Q: What does r2SCAN+rVV10 with HSE06 band edges give for the Ta3N5 (001) (Cmcm)/CsAgO (101) (I4/m) interface?
A: The valence band offset (Ta3N5 relative to CsAgO) is 0.444 eV and the conduction band offset (Ta3N5 relative to CsAgO) is -0.0547 eV.

Q: What does r2SCAN+rVV10 with HSE06 band edges give for R3m GeTe(11-20) on I-42d CuInSe2(101)?
A: The valence band offset (GeTe relative to CuInSe2) is 0.599 eV and the conduction band offset (GeTe relative to CuInSe2) is 0.563 eV.

Q: What does r2SCAN+rVV10 with HSE06 band edges give for the Ge (110) (Fd-3m)/BAsO4 (100) (I-4) interface?
A: The valence band offset (Ge relative to BAsO4) is 6.27 eV and the conduction band offset (Ge relative to BAsO4) is 0.192 eV.

Task: estimate the r2SCAN+rVV10 with HSE06 band edges result for the BaZrO3 (110) (Pm-3m)/GaAs (110) (F-43m) interface.
Answer: valence band offset (BaZrO3 relative to GaAs) -3.31 eV and conduction band offset (BaZrO3 relative to GaAs) 0.0609 eV

Task: estimate the r2SCAN+rVV10 with HSE06 band edges result for the RbAu (110) (Pm-3m)/LaRhO3 (001) (Pnma) interface.
Answer: valence band offset (RbAu relative to LaRhO3) 0.992 eV and conduction band offset (RbAu relative to LaRhO3) -0.975 eV

Q: What does r2SCAN+rVV10 with HSE06 band edges give for the GeTe (100) (Fm-3m)/K2UO4 (001) (I4/mmm) interface?
A: The valence band offset (GeTe relative to K2UO4) is 1.12 eV and the conduction band offset (GeTe relative to K2UO4) is -1.88 eV.

Q: What does r2SCAN+rVV10 with HSE06 band edges give for the CaHBr (001) (P4/nmm)/CuInS2 (101) (I-42d) interface, coincidence cell 2?
A: The valence band offset (CaHBr relative to CuInS2) is -1.60 eV and the conduction band offset (CaHBr relative to CuInS2) is 2.37 eV.

Task: estimate the r2SCAN+rVV10 with HSE06 band edges result for the ZnO (10-10) (P63mc)/HfO2 (001) (P42/nmc) interface.
Answer: valence band offset (ZnO relative to HfO2) 1.36 eV and conduction band offset (ZnO relative to HfO2) -2.42 eV
As measured, the interface of ZnO with HfO2 has a conduction band offset of 2.29 eV (HfO2's edge is the higher).

Task: estimate the r2SCAN+rVV10 with HSE06 band edges result for the K2SO4 (001) (Pnma)/Si (100) (Fd-3m) interface, coincidence cell 2.
Answer: valence band offset (K2SO4 relative to Si) -4.11 eV and conduction band offset (K2SO4 relative to Si) 2.35 eV

Task: estimate the r2SCAN+rVV10 with HSE06 band edges result for the InGa3N4 (010) (Cm) [wurtzite (11-20)]/ZnSiAs2 (100) (I-42d) interface.
Answer: valence band offset (InGa3N4 relative to ZnSiAs2) -1.61 eV and conduction band offset (InGa3N4 relative to ZnSiAs2) -1.12 eV

Q: What does r2SCAN+rVV10 with HSE06 band edges give for P-3m1 Sm2O2Se(01-11) on P-43m Cu3VSe4(100) (remark: 4f levels left out)?
A: The valence band offset (Sm2O2Se relative to Cu3VSe4) is -0.130 eV and the conduction band offset (Sm2O2Se relative to Cu3VSe4) is 1.15 eV.

Task: estimate the r2SCAN+rVV10 with HSE06 band edges result for I-42d CuBSe2(101) on R-3m Ba3V2O8(01-12).
Answer: valence band offset (CuBSe2 relative to Ba3V2O8) 3.02 eV and conduction band offset (CuBSe2 relative to Ba3V2O8) 0.0258 eV

Q: What does r2SCAN+rVV10 with HSE06 band edges give for the CaMg2Sb2 (0001) (P-3m1)/MoS2 (0001) (P63/mmc) interface?
A: The valence band offset (CaMg2Sb2 relative to MoS2) is 1.12 eV and the conduction band offset (CaMg2Sb2 relative to MoS2) is 0.849 eV.

Q: What does r2SCAN+rVV10 with HSE06 band edges give for the ThO2 (110) (Fm-3m)/CuInS2 (101) (I-42d) interface, coincidence cell 2?
A: The valence band offset (ThO2 relative to CuInS2) is -1.47 eV and the conduction band offset (ThO2 relative to CuInS2) is 3.37 eV.

Task: estimate the r2SCAN+rVV10 with HSE06 band edges result for P63/mmc MoS2(0001) on R-3c Al2O3(0001), fit 2.
Answer: valence band offset (MoS2 relative to Al2O3) 1.49 eV and conduction band offset (MoS2 relative to Al2O3) -5.25 eV

Task: estimate the r2SCAN+rVV10 with HSE06 band edges result for the BaZrN2 (001) (P4/nmm)/BaTiO3 (100) (P4mm) interface.
Answer: valence band offset (BaZrN2 relative to BaTiO3) 0.914 eV and conduction band offset (BaZrN2 relative to BaTiO3) -0.387 eV

Task: estimate the r2SCAN+rVV10 with HSE06 band edges result for Pm-3m RbAu(110) on P42/mnm SnO2(110), fit 2.
Answer: valence band offset (RbAu relative to SnO2) 3.01 eV and conduction band offset (RbAu relative to SnO2) 0.336 eV

Q: What does r2SCAN+rVV10 with HSE06 band edges give for the FeGa3 (001) (P42/mnm)/CdS (100) (F-43m) interface?
A: The valence band offset (FeGa3 relative to CdS) is 1.46 eV and the conduction band offset (FeGa3 relative to CdS) is 0.269 eV.

Task: estimate the r2SCAN+rVV10 with HSE06 band edges result for Ibam Ba2ZnSb2(010) on Immm LiC(011).
Answer: valence band offset (Ba2ZnSb2 relative to LiC) 3.57 eV and conduction band offset (Ba2ZnSb2 relative to LiC) -0.463 eV

Task: estimate the r2SCAN+rVV10 with HSE06 band edges result for the MoS2 (0001) (P63/mmc)/HfO2 (111) (Fm-3m) interface.
Answer: valence band offset (MoS2 relative to HfO2) 2.23 eV and conduction band offset (MoS2 relative to HfO2) -1.76 eV
In experiments on the interface of HfO2 with MoS2, the conduction band offset is 1.52 eV (HfO2's edge is the higher, monolayer MoS2).

Q: What does r2SCAN+rVV10 with HSE06 band edges give for I-42m Ag2BaGeS4(001) on Fm-3m Tl2PtCl6(100)?
A: The valence band offset (Ag2BaGeS4 relative to Tl2PtCl6) is 1.81 eV and the conduction band offset (Ag2BaGeS4 relative to Tl2PtCl6) is 0.880 eV.

Q: What does r2SCAN+rVV10 with HSE06 band edges give for the NdOCl (001) (P4/nmm)/InP (110) (F-43m) interface (remark: 4f levels left out)?
A: The valence band offset (NdOCl relative to InP) is -2.42 eV and the conduction band offset (NdOCl relative to InP) is 2.13 eV.

Q: What does r2SCAN+rVV10 with HSE06 band edges give for Cmc21 Si2N2O(110) on F-43m GaP(110)?
A: The valence band offset (Si2N2O relative to GaP) is -1.96 eV and the conduction band offset (Si2N2O relative to GaP) is 2.48 eV.

Task: estimate the r2SCAN+rVV10 with HSE06 band edges result for the CuGaS2 (110) (I-42d)/GeTe (110) (Fm-3m) interface.
Answer: valence band offset (CuGaS2 relative to GeTe) -0.966 eV and conduction band offset (CuGaS2 relative to GeTe) 0.936 eV

Q: What does r2SCAN+rVV10 with HSE06 band edges give for the SrSb2O6 (11-20) (P-31m)/La2Pd2O5 (110) (P42/m) interface?
A: The valence band offset (SrSb2O6 relative to La2Pd2O5) is -2.47 eV and the conduction band offset (SrSb2O6 relative to La2Pd2O5) is -0.472 eV.

Q: What does r2SCAN+rVV10 with HSE06 band edges give for the BaMg2Bi2 (0001) (P-3m1)/GaSe (0001) (P-6m2) interface?
A: The valence band offset (BaMg2Bi2 relative to GaSe) is 1.86 eV and the conduction band offset (BaMg2Bi2 relative to GaSe) is 0.650 eV.

Task: estimate the r2SCAN+rVV10 with HSE06 band edges result for the MoS2 (0001) (P63/mmc)/NaMgF3 (010) (Pnma) interface.
Answer: valence band offset (MoS2 relative to NaMgF3) 4.08 eV and conduction band offset (MoS2 relative to NaMgF3) -4.08 eV

Task: estimate the r2SCAN+rVV10 with HSE06 band edges result for the ZrGeTe4 (010) (Cmc21)/CdTe (110) (F-43m) interface.
Answer: valence band offset (ZrGeTe4 relative to CdTe) 0.776 eV and conduction band offset (ZrGeTe4 relative to CdTe) 0.123 eV

Task: estimate the r2SCAN+rVV10 with HSE06 band edges result for the ScAl3C3 (10-14) (P63/mmc)/TiP2S6 (110) (Fdd2) interface.
Answer: valence band offset (ScAl3C3 relative to TiP2S6) 0.943 eV and conduction band offset (ScAl3C3 relative to TiP2S6) -0.653 eV

Q: What does r2SCAN+rVV10 with HSE06 band edges give for the CsBr (110) (Pm-3m)/ZnTe (110) (F-43m) interface?
A: The valence band offset (CsBr relative to ZnTe) is -0.928 eV and the conduction band offset (CsBr relative to ZnTe) is 2.60 eV.

Task: estimate the r2SCAN+rVV10 with HSE06 band edges result for the CuBr (110) (F-43m)/Si (110) (Fd-3m) interface.
Answer: valence band offset (CuBr relative to Si) -0.777 eV and conduction band offset (CuBr relative to Si) 0.294 eV

Q: What does r2SCAN+rVV10 with HSE06 band edges give for the RbLuSe2 (0001) (R-3m)/MoTe2 (0001) (P63/mmc) interface?
A: The valence band offset (RbLuSe2 relative to MoTe2) is 0.929 eV and the conduction band offset (RbLuSe2 relative to MoTe2) is 2.38 eV.